First-principles data

Crystal & Space group & Theory & Result \\
\hline
Cr$_{2}$Tl$_{2}$TeSe$_{6}$ & No. 12 & r2SCAN+rVV10 & electron density of states mass 0.57 m_e; effective density of conduction states at 300 K 1.1e+19 per cm³; distance to the next conduction band of its spin 0.02 eV; distance to the conduction bottom of the other spin 0.30 eV; hole mass 0.45 m_e; hole density of states mass 0.45 m_e \\
HfNa$_{3}$F$_{7}$ & No. 8 & r²SCAN & electron density of states mass 0.63 m_e; effective density of conduction states at 300 K 1.3e+19 per cm³; distance to the next conduction band 0.69 eV; hole mass 7.2 m_e; hole density of states mass 6.3 m_e; effective density of valence states at 300 K 3.9e+20 per cm³ \\
RhInBi$_{2}$O$_{6}$ & No. 14 & r²SCAN & electron density of states mass 1.2 m_e; effective density of conduction states at 300 K 3.3e+19 per cm³; distance to the next conduction band 0.00 eV; hole mass 3.2 m_e; hole density of states mass 9.1 m_e; effective density of valence states at 300 K 6.9e+20 per cm³ \\
KInS2 & C2/c & r2SCAN+rVV10 & electron density of states mass 0.31 m_e; effective density of conduction states at 300 K 4.4e+18 per cm³; distance to the next conduction band 0.55 eV; hole mass 2.8 m_e; hole density of states mass 6.5 m_e; effective density of valence states at 300 K 4.1e+20 per cm³ \\